Crystal; Symmetry; Case; Method; Result
GeSi2O6; C222, No. 21; uniaxial strain ∥ [100]: -1%; DFT (PBE); calculated band-gap energy 4.30 eV
MoReS2Se2; P-6m2; -; DFT-LDA; magnetization M 0.00 μB per atom